First-principles data

crystal, symmetry, case, theory, remark, result, experiment
body-centered cubic barium metal, -, -, PBEsol, the structure isn't fully relaxed, cell parameter a 4.881 Å, "a = 5.019 Å (bcc, 293 K)"
3C-silicon carbide, -, "Ni at the Si position, global-minimum configuration found for each charge state", HSE06, not checked against measurements, "hydrostatic strain-induced shift in formation energy for charge state q = 0 at ΔV/V = -1.5% 39 meV; hydrostatic strain-induced shift in formation energy for charge state q = 0 at ΔV/V = +1.5% -40 meV; formation energy shift for q = 0 under -2% in-plane biaxial strain on (001), energetically preferred orientation -46 meV; formation energy shift for q = 0 under +2% in-plane biaxial strain on (001), energetically preferred orientation -222 meV; strain-induced shift in formation energy for the lowest-energy defect orientation, uniaxial stress along [110], +1% strain, q = 0 -50 meV", -
"bare NiSi(010), in the setting Pnma, whose b is the shortest axis", -, "Cl atom (bonded to Si of the surface) of reacted ClF3 (split into Cl (on Si) and 3 × F (on Si)), coverage 0.89 per nm²", r²SCAN+rVV10, "the thin slab distorts; the surface is metastable, as it has a lower form; other products may be lower", adsorbate–substrate bond distance d(Cl–Si) 2.06 Å; perpendicular height above the outermost heavy atom of the adsorbate-free substrate 2.1 Å, -
amorphous ternary oxide containing indium and zinc in a mole ratio of 1 to 5, -, "60 Zn atoms, sample 1, generated by quenching, no defect introduced", r²SCAN, such values missed their lab check; a learned potential made the glass, mean absolute C_Q(⁶⁷Zn) (all sites) 20.2 MHz; magnitude of the ⁶⁷Zn quadrupole coupling constant C_Q averaged over the 53 atoms with 4 O nearest neighbors 20.6 MHz; magnitude of the ⁶⁷Zn quadrupole coupling constant C_Q averaged over the 7 atoms with 5 O nearest neighbors 17.5 MHz, -
fcc Ag Σ9 (221)[1-10] symmetrical tilt grain boundary with S impurity, -, one impurity atom per 0.76 nm², r²SCAN, not checked against measurements, "segregation energy to the free surface, referenced to a substitutional solute in bulk Ag, most favourable site on either fracture surface (negative favours segregation) -1.34 eV", -
an adatom of Cl on free-standing monolayer 1T-ZrS2, -, -, HSE06, such values missed their lab check, trap level Et − Ev (-/+) 0.95 eV; trap depth Ec − Et (-/+) 1.10 eV; vacuum-aligned ε(+1/-1) -6.16 eV, -
ordered Ga₀.₁₂₅Al₀.₈₇₅N, No. 8, "W at the Ga position, ordered alloy", DD-RSH-CAM, "spin-orbit coupling matters here, and is left out; less sure for a partly filled d or f shell", trap level Et − Ev (2+/3+) 2.06 eV; trap depth Ec − Et (2+/3+) 3.92 eV; trap level Et − Ev (+/2+) 2.63 eV; trap depth Ec − Et (+/2+) 3.36 eV; trap level Et − Ev (0/+) 4.55 eV; trap depth Ec − Et (0/+) 1.44 eV, -
bare Cu(111), -, "C atom (bonded to 3 H and Sb; one of 3 alike) of intact adsorbed SbMe3, coverage 1.14 per nm²", r²SCAN+rVV10, -, C–H bond length 1.09 Å; C–Sb bond length 2.15 Å; perpendicular height above the outermost heavy atom of the adsorbate-free substrate 3.4 Å, -
beta-gallia, No. 12, "N at the O position, O site with Ga coordination number 3 and average bond distance 1.87 Å, supercell moment 1 μB for charge 0, 0 μB for charge -1, metastable atomic arrangement for charge -1", r²SCAN + one-dimensional multiphonon theory with HSE06 coupling, "the host also self-traps holes; from an extrapolated curve; other routes probably dominate; such values missed their lab check badly, and real capture can be far faster", "hole-capture cross section of the -1 charge state at room temperature, direct multiphonon process 2.2e-17 cm²", -
InGaZnO₄ in a low-density amorphous state at 5.24 g/cm³, -, "O atom (neighbours Zn at 1.89 Å (which has 4 O), In at 2.02 Å (5 O), In at 2.09 Å (5 O)), quenched sample no. 3, free of defects, convolved with a 1 eV broadening function, energies calibrated on the observed peak of ZnO", r²SCAN with half a core hole, such values missed their lab check; a learned potential made the glass, "photon energy at which the O K-edge absorption cross section first reaches 0.25 Mb 530.98 eV; absorption-weighted mean photon energy ⟨E⟩ at the O K edge from 528 to 548 eV 538.57 eV; energy position of peak 1 of 4 in the O K-edge X-ray absorption near-edge structure 533.2 eV; energy of the 2nd of 4 peaks in the O K-edge XANES 537.7 eV; E_peak (O K-edge absorption, peak 3 of 4) 542.0 eV; energy of the 4th of 4 peaks in the oxygen K-edge X-ray absorption spectrum 546.7 eV", -
elementary step N₂H₄* + O* → NH₂NH* + OH* on β-Mo₂N(001) with mixed Mo/N termination, -, -, rev-vdW-DF2, this method missed its lab check; a lower minimum lies just before the saddle; the top lies below the separated reactants or products, activation energy Ea (reference: reactants adsorbed separately) -0.14 eV, -
pair of neutral C and Ti atoms in vacuum, -, "lowest-lying state found, measured from the free-atom dissociation limit", scalar-relativistic ωB97M-V, not checked against measurements, interatomic potential at 1.4 Å -2.626 eV, -
m-hafnium dioxide, -, "Ta interstitial, M_tot = 1 μ_B at q = +2, M_tot = 0 μ_B at q = +1", HISS, such values missed their lab check, "E_rel (q = +2, from the q = +1 geometry) 0.82 eV; Huang-Rhys parameter for charge state +2, from the relaxed geometry of charge state +1 23; 1D effective phonon energy ħΩ, charge +2, +2/+1 CCD 27 meV; E_rel (q = +1, from the q = +2 geometry) 0.77 eV; Huang-Rhys parameter for charge state +1, from the relaxed geometry of charge state +2 22; 1D effective phonon energy ħΩ, charge +1, +2/+1 CCD 26 meV", -
the 180° domain wall on (11-20) in wurtzite Al0.667Sc0.333N, -, "the armchair inversion boundary, one random arrangement of 240 sites", r²SCAN on r²SCAN+rVV10 geometries, not checked against measurements, "EDW 216 mJ/m²; mean domain-wall motion barrier (rigid planar wall, one step) 159 mJ/m²", -
hydrogenated amorphous SiCN with 39 atomic percent hydrogen (simulated as Si₃₆N₂₂C₂₈H₅₄), -, one HF molecule, r²SCAN on r²SCAN+rVV10 geometries, "not checked against measurements; the glass is a bond-switching model; for the intact gas, which may also react with the glass; in some cells a lower path may be missing, or the barrier is only a lower bound for its path, or the top is approximate, as no saddle converged, or what the saddle joins is unconfirmed", "median permeation activation energy EP (5 cells, maximum along the most favorable pathway through the glass, measured from the free gas) -0.04 eV; median diffusion barrier over 5 cells (highest point on the lowest-barrier path through the glass, relative to the lowest-energy site) 0.62 eV", -
Pt₂Al, No. 62, "r2SCAN-relaxed structure, b < a < c", r²SCAN + spin-orbit coupling + Boltzmann transport with a constant relaxation time, the same calculation in r2SCAN missed its lab check on Hall coefficients for a constant mean free path; a component's sign depends on the scattering that is assumed, "ordinary Hall coefficient for B ∥ a and ωcτ ≪ 1 at 295 K (RH < 0 for electrons) 2.98 ×10⁻¹⁰ m³/C; ordinary low-field Hall coefficient RH for B ∥ b at 295 K (negative for electrons) 3.67 ×10⁻¹⁰ m³/C; ordinary weak-field Hall coefficient at 295 K with the field along the c axis (negative for electron-like carriers) 4.11 ×10⁻¹⁰ m³/C; ordinary ⟨RH⟩ (295 K, B → 0, orientation average) 3.59 ×10⁻¹⁰ m³/C", -
glassy Al₂O₃, -, "reaction Al-O + H2S → Al-SH + H-O of one molecule with one Al-O bond, bond selected as typical, Al–O distance 1.82 Å, first shell of 5 O for the attacked Al and 3 Al for the leaving O, Al–O–Al angles involving the bond 118°, 132°", transition-state theory on r²SCAN+rVV10, not checked against measurements; a learned potential made the glass; other bonds change too; the search is unsure in glasses with a metal; the attacked bond doesn't fully break; includes a lasting rearrangement of the glass; no tunnelling or back reaction, "lg r at 400 °C (reaction frequency r per bond in s⁻¹, gas uptake equilibrated at 1 bar) -29.8; lg r at 900 °C (reaction frequency r per bond in s⁻¹, gas uptake equilibrated at 1 bar) -15.3", -
Si vacancy (V_Si) near the interface of a coherent Si₀.₇₅Ge₀.₂₅ film on Si(001), -, "3.4 Å into the Si0.75Ge0.25 from interface 1, at a site bonded to 4 Si, Fermi level at the VBM of Si0.75Ge0.25, against Si", HSE06, one site in one model; a nearby site is lower; a lower state of another sort isn't counted; not checked against measurements, "ΔEf, charge state 0 3.88 eV; ΔEf, charge state -1 4.50 eV", -
solid Mo(C5H4tBu)2Br2, -, "molecular crystal, space group P21212, 2 formula units per primitive cell", PBE0-D4//rev-vdW-DF2, the same calculation in rev-vdW-DF2 missed its lab check on differences between like compounds, electronic sublimation energy (no vibrational corrections) 140.5 kJ/mol; enthalpy of sublimation at 298 K 135.8 kJ/mol; dispersion component (D4) of the static energy of sublimation 124.7 kJ/mol, -
oxidative addition Pt(CH₂CHCH₂)₂(g) + NH₃(g) → PtH(CH₂CHCH₂)₂(NH₂)(g), -, -, transition-state theory with Eckart tunneling on PBE0-D3(BJ)//ωB97X-D3(BJ), the same calculation in ωB97M-V missed its lab check on rates; may be far slower at low pressure, "log10 k at 100 °C (high-pressure limit, k in cm³ molecule⁻¹ s⁻¹) -37.1; log10 k at 200 °C (high-pressure limit, k in cm³ molecule⁻¹ s⁻¹) -31.9; log10 k at 300 °C (high-pressure limit, k in cm³ molecule⁻¹ s⁻¹) -28.5; log10 k at 400 °C (high-pressure limit, k in cm³ molecule⁻¹ s⁻¹) -26.1", -
missing Si atom near the interface of SiO₂ on the polar faces of 4H-SiC, -, "0.7 Å into the 4H-SiC from interface 1, the Si face, (0001), of 4H-SiC against SiO2, at a site bonded to 3 C + 1 O", r²SCAN, one site in one model; a metastable level in HSE06; includes a wider rearrangement of the stack; its rebonding leaves an atom further out short of a bond; not converged with the cell's size; a broken-symmetry spin state; the same calculation in HSE06 missed its lab check, "Et − Ev (-1/-2), 4H-SiC 1.67 eV", -
bare TiN(100) versus amorphous SiO₂ with 4.1 OH per nm², -, "initial uptake of HfCl4 after the inhibitor ethanol (100 Pa; a layer with a one-molecule gap in each cell wherever it stays), precursor partial pressure 10 Pa", transition-state theory on r²SCAN+rVV10 (no better than guessing on published processes), "this method missed its lab check on sticking probabilities; first steps on ideal surfaces, not a film's selectivity; one patch of a glass that a learned potential made; the slab has a lower form; this approach missed its lab check on selectivity; uptake on TiN(100) is rough", log10(rate on TiN(100) / rate on SiO₂) at 150 °C -1.7; log10(rate on TiN(100) / rate on SiO₂) at 250 °C -2.2; log10(rate on TiN(100) / rate on SiO₂) at 350 °C -2.5, -
"NaCl-type GaN with Ti on 18.8% of cation sites, compensated by 6.25% cation-site vacancies", -, "zero pressure, one Ga₃₆Ti₉N₄₈ SQS", r²SCAN+rVV10, -, "Q_Bader(Ga), mean 1.75 e; Q_Bader(Ti), mean 2.09 e; Q_Bader(N), mean -1.70 e", -
TiAl (titanium aluminide), No. 123, "random substitution of titanium by aluminum, 12% of Ti sites, equivalent to 5.9 per 100 total lattice sites", PBEsol, -, density of states at the Fermi level 0.72 states/(eV atom), -
Si₂H₆ adsorbed on the clean Ta(110) surface, -, "coverage 0.81 per nm², reacted: split into Si2H2 (on Ta) and 4 × H (on Ta), 4 Si-H bonds opened", RPBE, -, shortest Si(adsorbate)-Ta(surface) bond length 2.56 Å, -
gas-phase dissociative ionization e⁻ + HfF4(OMe2) → HfF3(OMe2)⁺ + F + 2 e⁻, -, -, r²SCAN-D4//ωB97X-D3(BJ), not checked against measurements, thermodynamic threshold energy at 0 K 12.62 eV, -
α-silicon nitride, No. 159, "Bi at the Si position, 6c Wyckoff site, 4 N neighbors, mean distance 1.74 Å", r²SCAN, -, "shortest Bi–N bond length, q = -4 2.36 Å; displacement of Bi from the lattice site in charge state -4 1.95 Å; shortest Bi–N bond length, q = -5 2.45 Å; displacement of Bi from the lattice site in charge state -5 2.00 Å", -
Ru(Me-amd)2(CO)2 adsorbed on Ru/Si-terminated CsCl-type RuSi(110), -, "Me-amd: N,N'-dimethylacetamidinate", rev-vdW-DF2, -, adsorption-induced change in zero-point energy -0.07 eV; adsorbate net charge from Bader charge analysis 0.18 e; work function change upon adsorption at one adsorbate per 1.7 nm² -0.42 eV; maximum harmonic vibrational wavenumber of the adsorbate 3049 cm⁻¹, -
AlSb (aluminum antimonide), No. 216, "O interstitial, defects of charge -2 at 1 × 10²⁰ cm⁻³, no scattering by free electrons or holes", HSE06 (partly with r²SCAN force constants) + T-matrix and Boltzmann transport, the same calculation in r2SCAN missed its lab check on dopants that give free carriers; the defect's scattering is probably a little low, lattice thermal conductivity κL at room temperature with the defect modeled as a massless force-constant perturbation 20.1 W/mK, -
pair of neutral S and Sb atoms in vacuum, -, "lowest electronic state located, positive if the negative end points away from Sb", scalar-relativistic r²SCAN, -, dipole moment at a separation of 0.25 Å 3.18 D; dipole moment at a separation of 0.3 Å 4.11 D; dipole moment at a separation of 0.35 Å -0.40 D; dipole moment at a separation of 0.4 Å -2.80 D; dipole moment at a separation of 0.45 Å -2.76 D; dipole moment at a separation of 0.5 Å -2.07 D, -
a-InGaZnO (In:Ga:Zn = 2:1:1), -, "18 Zn atoms, sample 3, generated by quenching, no defect introduced", HSE06 on r²SCAN geometries, such values missed their lab check; a learned potential made the glass, mean absolute C_Q(⁶⁷Zn) (all sites) 23.3 MHz; magnitude of the ⁶⁷Zn quadrupole coupling constant C_Q averaged over the 15 atoms with 4 O nearest neighbors 21.3 MHz, -
2H-WSe2 (P63/mmc) with As on 1% of the Se sites (3.2×10²⁰ cm⁻³), -, "bulk layered crystal, periodic array of neutral dopants, at the undoped r2SCAN+rVV10 lattice, no spin-orbit coupling", r²SCAN on r²SCAN+rVV10 geometries, not checked against measurements, no. of itinerant holes per dopant atom 1, -